r2SCAN on r2SCAN+rVV10 geometries run on porous methylated silica glass (SiCOH) containing two CH3 groups per three Si (modeled by Si₂₇C₁₈O₄₅H₅₄), one Ne atom, closest guest–host pair Ne···H at 2.71 Å, in one cell's bottleneck centred 2.69 Å from the nearest atom of the glass without the guest (remark: not checked against measurements; the glass is a bond-switching model; a lower path may be missing; the top is approximate, as no saddle converged) finished: barrier to permeation (highest point of the easiest path through the glass, relative to the free gas) = -0.02 eV, barrier to diffusion (highest point of the easiest path through the glass, relative to the lowest site) = 0.03 eV
rev-vdW-DF2 on r2SCAN+rVV10 geometries run on hydrogenated silicon nitride glass (SiN:H, H atomic fraction 20%) represented by Si₄₄N₆₂H₂₆, one Kr atom, bottleneck of one cell, ring atoms: 8 Si and 8 N, center to nearest atom of unperturbed glass: 1.32 Å, shortest contact: 2.33 Å for Kr–H (remark: not checked against measurements; the glass is a bond-switching model) finished: barrier to permeation (highest point of the easiest path through the glass, relative to the free gas) = 3.67 eV, barrier to diffusion (highest point of the easiest path through the glass, relative to the lowest site) = 3.14 eV
rev-vdW-DF2 on r2SCAN+rVV10 geometries run on borophosphosilicate glass with three B and two P to 14 Si (modelled as Si28B6P4O75), one CO molecule, at one cell's bottleneck, in a ring of 5 Si, 1 B, 1 P and 7 O atoms, centred 2.26 Å from the nearest atom of the undisturbed glass, closest contact C to B 2.58 Å (remark: not checked against measurements; the glass is a bond-switching model) finished: barrier to permeation (highest point of the easiest path through the glass, relative to the free gas) = 0.73 eV, barrier to diffusion (highest point of the easiest path through the glass, relative to the lowest site) = 0.96 eV
r2SCAN+rVV10 run on non-crystalline SiCN hydrogenated to 21 at.% H (cell formula Si₄₆N₃₂C₂₆H₂₈), one NO molecule (remark: not checked against measurements; the glass is a bond-switching model; the search can miss sites where the gas takes an electron or reacts; for the intact gas, which may also react with the glass; may be too low, as a cell with no path isn't counted; in some cells the gas reacts beyond the saddle) finished: barrier to permeation (highest point of the easiest path through the glass, relative to the free gas, median over 3 cells) = 0.89 eV, barrier to permeation with zero-point energy (highest point of the easiest path through the glass, relative to the free gas, median over 3 cells) = 0.94 eV, barrier to diffusion (highest point of the easiest path through the glass, relative to the lowest site, median over 3 cells) = 1.27 eV, barrier to diffusion with zero-point energy (highest point of the easiest path through the glass, relative to the lowest site, median over 3 cells) = 1.30 eV